DFT results

dibarium trisilicate (Ba2Si3O8) (P2_1/c) by r2SCAN => strongest infrared line 981 cm-1, strongest infrared line's intensity 982 km/mol, total infrared intensity 8585 km/mol, highest polar longitudinal frequency 1162 cm-1
Li2BaCd2Ge2 (R-3m), conduction electrons by HSE06 with spin–orbit coupling => Seebeck coefficient at 600 K (doping 1e+18 per cm³) -19 μV/K, Seebeck coefficient at 600 K (doping 1e+19 per cm³) -19 μV/K, Seebeck coefficient at 600 K (doping 1e+20 per cm³) -19 μV/K, Seebeck coefficient at 600 K (doping 1e+21 per cm³) -14 μV/K
low-cristobalite aluminum phosphate by r2SCAN (remark: without LO-TO splitting) => top optical phonon 1227 cm-1
NaPdPS4 (I4/mcm), conduction electrons by HSE06 with spin–orbit coupling => highest power factor over relaxation time (300 K) 15 ×10¹⁰ W/(m K² s), highest power factor over relaxation time (600 K) 36 ×10¹⁰ W/(m K² s), highest power factor over relaxation time (900 K) 54 ×10¹⁰ W/(m K² s)
Cs3TaS4 (Pnma) by r2SCAN+rVV10 => isochoric specific heat at 298 K 0.263 J/(g K)
PtGaTaO6 (P4_2nm) by r2SCAN => highest phonon frequency 834 cm-1, mean phonon frequency 392 cm-1, Debye temperature of the mean phonon frequency 753 K, widest phonon gap 35 cm-1, zero point energy 73.0 meV/atom, isochoric specific heat at 298 K 0.303 J/(g K)
BiGa2S4 (P4/nnc), p-type transport by r2SCAN with spin–orbit coupling => highest power factor over relaxation time (300 K) 12 ×10¹⁰ W/(m K² s), highest power factor over relaxation time (600 K) 19 ×10¹⁰ W/(m K² s), highest power factor over relaxation time (900 K) 20 ×10¹⁰ W/(m K² s)
Sc2Hf2O7 (C2/m) by r2SCAN => static permittivity 14
HfPdPtAu (I-4m2) by r2SCAN => plasma energy 4.8 eV, root mean square Fermi speed 0.72 ×10⁶ m/s, coupling weighted logarithmic mean phonon energy 13 meV, coupling weighted root mean square phonon energy 14 meV, lambda times mean square phonon energy 33 meV², phonon energy below which half of lambda lies 13 meV
Ga2AlN3 (Imm2), at 300 K by r2SCAN => frequency below which heat is carried in 100 nm grains (50%) 152 cm-1, frequency below which heat is carried in 100 nm grains (90%) 289 cm-1
InGeS3 (P-31m) by r2SCAN+rVV10 => rms displacement along one axis at 298 K (In) 0.114 Å, rms displacement along one axis at 298 K (Ge) 0.098 Å, rms displacement along one axis at 298 K (S) 0.106 Å
RbZn2(BO3)Cl2 (R32) by r2SCAN => refractive indices for light polarised (across c) 1.548, refractive indices for light polarised (along c) 1.544